At the r2SCAN+rVV10 level, the etch step (*Ge)GeHF2 → *GeF + GeHF(g) (GeHF leaving) on Ge(111) surface with each topmost Ge atom bonded to one H atom (1.25 nm² supercell) shows a change in the cell's outward dipole (after the step, with any gaseous product gone, from the surface before the step) of 0.06 e Å.
At the r2SCAN+rVV10 level, the etch step (*N)2(*NH)Si(OH) + H2O(g) + H2O(g) → (*N)(*NH)Si(OH)2 + *NH + H2O(g) (H2O breaking the Si-N back bond (to *N), with a second H2O as the proton's relay) on OH/NH-terminated β-Si3N4(0001) (6.0 OH/nm², 6.0 NH/nm²) (1.50 nm² supercell) (remark: the surface is metastable, as it has a lower form) shows a change in the cell's outward dipole (after the step, with any gaseous product gone, from the surface before the step) of 0.29 e Å.
At the r2SCAN+rVV10 level, the reaction GeH4(g) → GeH3* + H* (dissociative adsorption; GeH3 goes to the Ga atom and H to the P atom) at two bonded surface atoms (bare Ga and bare P) on clean (110) surface of GaP (1.25 nm² surface cell) shows a change in the cell's outward dipole (at the transition state, from the surface before the step) of 0.05 e Å and a change in the cell's outward dipole (with the products adsorbed, from the surface before the step) of 0.00 e Å.
According to r2SCAN+rVV10, the reaction O-H* + (O)2WF4* → (O)3WF3* + HF (later ligand exchange; following O-H* + WF6 → O-WF5* + HF and then O-H* + O-WF5* → (O)2WF4* + HF; the grafted W is bonded to two O and one OH of the surface) on hydroxylated α-Al2O3(0001), with 15.3 bridging OH per nm² (1.37 nm² surface cell) has a change in the cell's outward dipole (after the step, with any gaseous product gone, from the surface before the step) of -0.05 e Å.
According to r2SCAN+rVV10, the etch step *Sn + *OH + HF(g) → *Sn-F + H2O(g) (HF turning OH into H2O; once the site has reacted with 1 HF) on adsorbate-free rutile SnO2(110) (1.29 nm² supercell) (remark: sensitive to the slab's thickness) has a change in the cell's outward dipole (after the step, with any gaseous product gone, from the surface before the step) of -0.41 e Å.
According to r2SCAN+rVV10, the etch step (*Si)2GeCl2 + HCl(g) → (*Si)GeCl3 + *SiH (HCl breaking the Ge-Si back bond; once the site has reacted with 1 HCl) on Cl/Si0.5Ge0.5(100)-(2×1) at a coverage of one Cl on each dimer atom (Ge center, neighbors before reaction Cl (2.17 Å), Cl (2.19 Å), Si (2.41 Å) and Si (2.43 Å), scission of the 2.43 Å bond, 1.22 nm² cell) (remark: includes the strain of a crowded layer; one random arrangement of the alloy) has a change in the cell's outward dipole (at the transition state, from the surface before the step) of 0.10 e Å, a Hirshfeld charge of the reacting Si atom (at the transition state) of -0.05 e, a Hirshfeld charge of the reacting Ge atom (at the transition state) of 0.27 e, a Hirshfeld charge of the reacting Cl atom (at the transition state) of 0.02 e, a Hirshfeld charge of the reacting H atom (at the transition state) of 0.02 e and a change in the cell's outward dipole (with the products adsorbed, from the surface before the step) of 0.01 e Å.
At the r2SCAN+rVV10 level, the etch step (*Si)(*SiH)2Si(OH) + HF(g) → (*SiH)2SiF(OH) + *SiH (HF breaking the Si-Si back bond) on Si(110) surface with each topmost Si atom bonded to one H atom (1.25 nm² supercell) shows a change in the cell's outward dipole (at the transition state, from the surface before the step) of 0.11 e Å, a Hirshfeld charge of the reacting F atom (at the transition state) of -0.09 e, a Hirshfeld charge of the reacting H atom (at the transition state) of 0.09 e and a change in the cell's outward dipole (with the products adsorbed, from the surface before the step) of 0.07 e Å.
According to r2SCAN+rVV10, a neutral Sb atom on Si's site in clean Si(001)-(2×1) terminated by a layer of P (2.36 nm² surface cell) (remark: a carrier lies partly on the slab's underside; a state is metallic, and so sensitive to the k-mesh) has a change in the cell's outward dipole (with Sb in the fourth atomic layer (between the dimer rows), from the slab with Sb in the ninth atomic layer) of -0.02 e Å and a change in the cell's outward dipole (with Sb in the sixth atomic layer, from the slab with Sb in the ninth atomic layer) of -0.04 e Å.
At the r2SCAN+rVV10 level, the etch step (*O)HfF3 + H2O(g) → *OH + HfF3(OH)(g) (H2O breaking the last Hf-O back bond; once the site has reacted with 2 HF; Hf in place of the reacting Si atom; the site also has a dative bond to *OH) on α-cristobalite SiO2(101) with 4.9 single silanols per nm² (1.63 nm² cell) (remark: the reference surface relaxed to a lower form) shows a change in the cell's outward dipole (after the step, with any gaseous product gone, from the surface before the step) of 0.37 e Å.
At the r2SCAN+rVV10 level, the etch step *Al + *NH + HCl(g) + H2O(g) → *Al-Cl + *NH-H + H2O(g) (HCl splitting its H-Cl bond over Al and NH, with H2O as the proton's relay) on AlN(10-10) passivated with a single NH2 on every outermost Al and a single H on every outermost N (0.93 nm² supercell) shows a change in the cell's outward dipole (after the step, with any gaseous product gone, from the surface before the step) of -0.30 e Å.
At the r2SCAN+rVV10 level, the etch step HF(g) → F (on 1 In) + H (on 1 As) (HF splitting its H-F bond, starting over In and As) on InAs(110) (clean surface) (1.57 nm² supercell) shows a change in the cell's outward dipole (at the transition state, from the surface before the step) of -0.10 e Å and a change in the cell's outward dipole (with the products adsorbed, from the surface before the step) of -0.20 e Å.
At the r2SCAN+rVV10 level, the reaction SiH(NMe2)3 → SiH(NMe2)2* + NMe2* (dissociative adsorption) on pristine amorphous InGaZnO4 (1.16 nm² surface cell) (remark: one patch of a glass that a learned potential made) shows a change in the cell's outward dipole (with the products adsorbed, from the surface before the step) of 0.85 e Å.
At the r2SCAN+rVV10 level, the etch step (*N)(*O)2Si(NH2) + H2O(g) → (*N)(*O)Si(NH2)(OH) + *OH (H2O breaking the Si-O back bond) on amorphous Si2N2O with surface concentrations [NH2] = 1.7 nm⁻², [OH] = 3.4 nm⁻² and [NH] = 3.4 nm⁻² (Si center, neighbors before reaction O (1.63 Å), O (1.64 Å), N (1.71 Å) and N (1.72 Å), scission of the 1.63 Å bond, 1.18 nm² cell) (remark: its edge-sharing tetrahedra may be unusually reactive; one patch of a glass that a learned potential made; one site of one small amorphous model; the surface is metastable, as it has a lower form) shows a change in the cell's outward dipole (with the products adsorbed, from the surface before the step) of 0.14 e Å.
At the r2SCAN+rVV10 level, the etch step (*C)3CF + HF(g) → (*C)2CF2 + *CH (HF breaking the C-C back bond) on F-terminated diamond(111), one F per top-layer C atom (0.88 nm² supercell) shows a change in the cell's outward dipole (at the transition state, from the surface before the step) of -0.15 e Å and a change in the cell's outward dipole (with the products adsorbed, from the surface before the step) of 0.05 e Å.
According to r2SCAN+rVV10, the etch step (*C)2SiF2 + HF(g) → (*C)SiF3 + *CH (HF breaking the Si-C back bond; once the site has reacted with 1 HF) on H/4H-SiC(0001) at a coverage of one H on every surface Si site (0.98 nm² supercell) (remark: on the hexagonally stacked one of this polytype's two terraces; other bonds change too) has a change in the cell's outward dipole (with the products adsorbed, from the surface before the step) of -0.05 e Å.
According to r2SCAN+rVV10, the etch step ClF3(g) → ClF2 (on 1 O) + F (on 1 Zr) (ClF3 breaking its Cl-F bond) on pristine monoclinic ZrO2(-111) (1.33 nm² supercell) (remark: other bonds change too) has a change in the cell's outward dipole (at the transition state, from the surface before the step) of -0.49 e Å.